Calculated properties

gaseous Sn(iPr)(NMe2), name: (dimethylamido)(isopropyl)tin | G0W0@ωB97X-D3(BJ)//ωB97X-D3(BJ) (remark: not checked against measurements) | vertical ionization energy from occupied level 14 (counted from the HOMO, degenerate levels as one) 16.2 eV | vertical ionization energy from occupied level 15 (counted from the HOMO, degenerate levels as one) 18.8 eV | vertical ionization energy from occupied level 16 (counted from the HOMO, degenerate levels as one) 20.0 eV | vertical ionization energy from occupied level 17 (counted from the HOMO, degenerate levels as one) 22.1 eV | vertical ionization energy from occupied level 18 (counted from the HOMO, degenerate levels as one) 22.7 eV | vertical ionization energy from occupied level 19 (counted from the HOMO, degenerate levels as one) 24.4 eV
gaseous Ga(O2CH)3, name: tris(formato)gallium | G0W0@ωB97X-D3(BJ)//ωB97X-D3(BJ) (remark: not checked against measurements) | vertical ionization energy from occupied level 14 (counted from the HOMO, degenerate levels as one) 31.2 eV | vertical ionization energy from occupied level 15 (counted from the HOMO, degenerate levels as one) 34.5 eV
gaseous InMe3(py), name: trimethyl(pyridine)indium | G0W0@ωB97X-D3(BJ)//ωB97X-D3(BJ) (remark: not checked against measurements) | vertical ionization energy from occupied level 14 (counted from the HOMO, degenerate levels as one) 20.5 eV | vertical ionization energy from occupied level 15 (counted from the HOMO, degenerate levels as one) 20.9 eV | vertical ionization energy from occupied level 16 (counted from the HOMO, degenerate levels as one) 21.2 eV | vertical ionization energy from occupied level 17 (counted from the HOMO, degenerate levels as one) 21.4 eV | vertical ionization energy from occupied level 18 (counted from the HOMO, degenerate levels as one) 22.4 eV | vertical ionization energy from occupied level 19 (counted from the HOMO, degenerate levels as one) 22.7 eV
gaseous SbCl3(PMe3), name: trichloro(trimethylphosphine)antimony | G0W0@ωB97X-D3(BJ)//ωB97X-D3(BJ) (remark: not checked against measurements) | vertical ionization energy from occupied level 14 (counted from the HOMO, degenerate levels as one) 23.6 eV | vertical ionization energy from occupied level 15 (counted from the HOMO, degenerate levels as one) 23.9 eV | vertical ionization energy from occupied level 16 (counted from the HOMO, degenerate levels as one) 25.7 eV
gaseous AlCl2(hfac), name: dichloro(hexafluoroacetylacetonato)aluminium | G0W0@ωB97X-D3(BJ)//ωB97X-D3(BJ) (remark: not checked against measurements) | vertical ionization energy from occupied level 14 (counted from the HOMO, degenerate levels as one) 16.8 eV | vertical ionization energy from occupied level 15 (counted from the HOMO, degenerate levels as one) 17.2 eV | vertical ionization energy from occupied level 16 (counted from the HOMO, degenerate levels as one) 17.6 eV | vertical ionization energy from occupied level 17 (counted from the HOMO, degenerate levels as one) 17.8 eV | vertical ionization energy from occupied level 18 (counted from the HOMO, degenerate levels as one) 18.0 eV | vertical ionization energy from occupied level 19 (counted from the HOMO, degenerate levels as one) 18.9 eV
gaseous ZnMe(hmds), name: (bis(trimethylsilyl)amido)(methyl)zinc | G0W0@ωB97X-D3(BJ)//ωB97X-D3(BJ) (remark: not checked against measurements) | vertical ionization energy from occupied level 14 (counted from the HOMO, degenerate levels as one) 14.5 eV | vertical ionization energy from occupied level 15 (counted from the HOMO, degenerate levels as one) 14.9 eV | vertical ionization energy from occupied level 16 (counted from the HOMO, degenerate levels as one) 15.9 eV | vertical ionization energy from occupied level 17 (counted from the HOMO, degenerate levels as one) 16.6 eV | vertical ionization energy from occupied level 18 (counted from the HOMO, degenerate levels as one) 16.7 eV | vertical ionization energy from occupied level 19 (counted from the HOMO, degenerate levels as one) 17.0 eV
gaseous SiCl2(NMe3), name: dichloro(trimethylamine)silicon | G0W0@ωB97X-D3(BJ)//ωB97X-D3(BJ) (remark: not checked against measurements) | vertical ionization energy from occupied level 14 (counted from the HOMO, degenerate levels as one) 21.2 eV | vertical ionization energy from occupied level 15 (counted from the HOMO, degenerate levels as one) 24.0 eV | vertical ionization energy from occupied level 16 (counted from the HOMO, degenerate levels as one) 24.1 eV | vertical ionization energy from occupied level 17 (counted from the HOMO, degenerate levels as one) 24.5 eV | vertical ionization energy from occupied level 18 (counted from the HOMO, degenerate levels as one) 30.2 eV
gaseous InMe(OMe)2, name: dimethoxo(methyl)indium | G0W0@ωB97X-D3(BJ)//ωB97X-D3(BJ) (remark: not checked against measurements) | vertical ionization energy from occupied level 14 (counted from the HOMO, degenerate levels as one) 29.7 eV